free-standing HfO2 slab (parent phase: tetragonal P42/nmc, orientation: (001), cation layers: 6), orientation given for a 3.6 × 3.6 × 5.2 Å bulk cell, excess oxygen bound as peroxide, 2 O per 25 Å² cell on each surface / r2SCAN+rVV10 (remark: not checked against measurements; it may have no barrier to the lower form; only metastable) / surface energy (mean of both faces, relative to the crystal and free O2 at 0 K): 2.13 J/m² / energy relative to the bulk monoclinic (P21/c) phase and free O2 at 0 K: 691.3 meV per cation / energy change from the bare film (per O added as a peroxide, taking up O2, negative if favorable): 0.283 eV / energy above the lowest structure found for this film: 24 meV per cation / magnitude of the difference between its faces' vacuum levels: 1.53 eV / change in ionisation energy from the bare film (from the bulk band edge, mean of both faces): 0.33 eV